DFT results

Li3Bi [P6_3/mmc]
functional: r²SCAN+rVV10
formation energy from the elements: -0.62 eV/atom
expt.: Li3Bi (Fm-3m): formation enthalpy -234 kJ/mol

La2Fe3Sn5 [I-42m]
functional: DFT-r2SCAN
formation energy from the elements: -0.19 eV/atom

MoGe3P5 [P2_1/m], NSP calculation
functional: r²SCAN+rVV10
formation energy from the elements: -0.11 eV/atom

AuInGa2O6 [P-1]
functional: DFT-r2SCAN
formation energy from the elements: -1.54 eV/atom

Al4Si2C5 [R-3m]
functional: r²SCAN+rVV10
formation energy from the elements: -0.19 eV/atom

ZnFeAl2Te6 [P1]
functional: r²SCAN+rVV10
formation energy from the elements: -0.32 eV/atom

Al3NTe3 [P-1]
functional: r²SCAN+rVV10
formation energy from the elements: -0.77 eV/atom

Ba5YO6 [C2/m]
functional: DFT-r2SCAN
formation energy from the elements: -2.85 eV/atom